First-principles data

| compound | space group | system | functional | remark | result |
|---|---|---|---|---|---|
| RuAl | Pm-3m, no. 221 | vanadium on a ruthenium site at an antiphase domain boundary lying on (110), displacement vector 1/2[1-11], after lateral displacement from the ideal structure | PBEsol on r²SCAN geometries | not checked against measurements; the guest's magnetic state differs between sites; this method finds another magnetic state | E_seg at the site nearest the fault plane, negative for binding -0.232 eV |
| amorphous In2O3 with an O vacancy | - | averaged over 14 sites with 3 In neighbours around the O site, E_F at the CBM, relative to ½O2 | HSE06 | a learned potential made the glass; not checked against measurements | formation energy in charge state +2 1.79 eV |
| OsAl | Pm-3m, no. 221 | vacancy-assisted K migration, replacing osmium, with an osmium-site vacancy as its partner | PBEsol on r²SCAN geometries | the same calculation in r2SCAN missed its lab check; an upper bound | diffusion activation energy at constant vacancy concentration 2.53 eV |
| gas-phase ion-pair formation e⁻ + Se(OiPr)2 → Se(OiPr)⁻ + OiPr⁺ (rearranged) + e⁻ | - | - | ωB97M-V//ωB97X-D3(BJ) | not checked against measurements | 0 K thermochemical threshold energy 6.21 eV |
| a-InGaZnO4 surface at a coverage of 6.9 OH/nm² | - | band of the Si-O stretch of O bonded to Ga and Si (mixed with the scissor of SiH2 bonded to two O; one mode per cell) at the reacting site after the step O-SiH3* + H2O → O-SiH2(OH)* + H2 (earlier: SiH3(NiPr2) binds at O-H and loses NiPr2 as HNiPr2), simulation cell of 1.2 nm² | r²SCAN+rVV10 | such values missed their lab check in r2SCAN+rVV10; one small patch, and a learned potential made the glass; the product may have lower forms | harm. freq. 1006 1/cm; harmonic wavenumber ν̃ of the deuterated analogue (D instead of H) 1008 1/cm |
| rutile SnO2 | P4_2/mnm, no. 136 | point defect Co_Sn, charge -1, spin 2, about D2h symmetry, nucleus: Sn with 6 O at 2.03 to 2.09 Å, 3.68 Å from the atom with the most spin, mean of 4 alike | DD-PBE0 on HSE06 geometries | - | spin density integrated over the atom's Voronoi cell 0.002 electrons |
| amorphous oxide with a metal composition of In:Ga:Zn = 2:3:1 | - | O atom (bonded to 1 In, 1 Ga and 1 Zn; 2.73 Å from the defect) at an O vacancy (charge +2; the missing O was bonded to 2 In and 1 Ga; nearest metals In at 1.7 Å, Ga at 2.1 Å, In at 2.5 Å, Ga at 2.8 Å and Zn at 3.0 Å) | r2SCAN | not checked against measurements; a learned potential made the glass; includes a lasting rearrangement of the glass; without the cell's charged background, about 0.2 eV higher per unit of positive charge; with the core hole its sign may differ | O 1s BE shift (initial state only) vs. mean O BE of the defect-free film 0.03 eV; initial-state O 1s core-level binding energy shift relative to the same atom in the defect-free structure 0.38 eV |
| a-GeS2 | - | reaction Ge-S + HCl → Ge-Cl + H-S of one molecule with one Ge-S bond, bare site, one Ge–S bond (2.35 Å, Ge–S–Ge angle 83°) chosen for a low-lying TS, with 2 S around the Ge to be attacked and 2 Ge around the leaving S | r²SCAN+rVV10 | a learned potential made the glass | net Bader charge of the germanium atom under attack 0.88 e; Bader charge of the leaving sulfur -0.76 e |
| Si substituting for Hf near the a-HfO2/a-In3GaZn2O8 interface | - | 6.2 Å into the amorphous HfO2 from interface 1, at a site bonded to 6 O, Fermi level at the VBM of amorphous In3GaZn2O8, against Si and hcp Hf | HSE06 | one site in one model; a hybrid's energy for a metal is a doubtful reference; not checked against measurements | defect formation energy in charge state 0 2.95 eV |
| (001)-oriented polar orthorhombic ZrO2 (space group Pca2_1) between short-circuited (110)-oriented molybdenum electrodes | - | 8 cation planes thick, bcc Mo strained to fit the film, abrupt single-domain model, polarization counted from cubic fluorite, with 1 O added for each outermost cation at its top interface, polarized toward the top interface, at the interface that the polarization points away from | r²SCAN+rVV10 | not checked against measurements | interfacial separation (outermost film cations to first electrode plane) 2.79 Å; first-layer buckling of the electrode 0.27 Å; areal Bader charge density of the nearer half of the electrode 3.04 e/nm²; average net charge on the film's outermost oxygen atoms from Bader analysis -1.25 e; maximum height of the film's O atoms above its outermost cation plane 1.49 Å |
| Co | Fm-3m, no. 225 | bound vacancy–argon pair, spin-polarized, FM order | PBEsol on rescaled RPBE geometries | not checked against measurements; the small cell strains the interstitial, raising its energy | base-10 logarithm of the number of vacancies per host atom needed to bind half of the argon atoms at 100 °C -71.7; base-10 logarithm of the number of vacancies per host atom needed to bind half of the argon atoms at 400 °C -40.1; base-10 logarithm of the number of vacancies per host atom needed to bind half of the argon atoms at 800 °C -25.3 |
| the reaction Zr(CH3CH(CH2)CH3)Cl3* → Zr(CH3C(CH2)CH3)Cl3* + H* on Al-terminated D023-ZrAl3(110) | - | - | RPBE//rev-vdW-DF2 | this method puts whole depositions too far uphill | surface reaction energy ΔE, each adsorbate in its own cell 0.19 eV |
| BCl3 adsorbed on hydroxylated MgO(111), with 13.1 bridging OH per nm² | - | coverage 1.09 per nm², intact | r²SCAN+rVV10 | not checked against measurements; a bond of the surface opens | binding energy to the surface (negative if bound) -1.91 eV |
| Zr adatom on adsorbate-free, siloxane-terminated α-quartz SiO2(0001), single-adatom limit | - | - | r²SCAN+rVV10 | - | closest O separation at the diffusion saddle point (lowest-barrier hop) 2.61 Å; transition-state height above the clean surface's topmost atom, for the lowest-barrier hop 2.49 Å; Bader charge at the transition state of the lowest-barrier hop 0.15 e; magnitude of the adatom's Hirshfeld magnetic moment (spin only) at the easiest hop's transition state 3.63 μ_B |
| AlN | - | point defect Co_Al, charge -2, spin 1, about C1 symmetry, nucleus: N with 3 Al at 1.81 Å and 1 Co at 2.14 Å, 2.14 Å from the atom with the most spin | DD-PBE0 on HSE06 geometries | - | isotropic part of the nitrogen-14 hyperfine tensor 2.36 MHz; ¹⁴N anisotropic hyperfine constant b (A∥ = a + 2b) 0.60 MHz; ¹⁴N nuclear quadrupole coupling constant 0.40 MHz; spin density integrated over the atom's Voronoi cell 0.002 electrons |
| supported W_2 cluster on bare m-WO3(001) | - | unreacted on the surface | r²SCAN+rVV10 | this method missed its lab check; an atom lies within the surface; may include a change of the surface itself; rests on an intact structure that is metastable against reacting with the surface | energy change on going from the flat-lying to the heaped or upright form -0.02 eV |